With r2SCAN with semicore states, we obtain for an In atom (bonded to 6 O at 2.12 to 2.49 Å) in a-InGaZnO$_4$ (cooling rate 3 K/ps) (quenched sample no. 1, free of defects) (remark: such values missed their lab check, which had only other elements; a learned potential made the glass) a ¹¹⁵In nuclear quadrupole coupling constant (C_Q) of 204 MHz.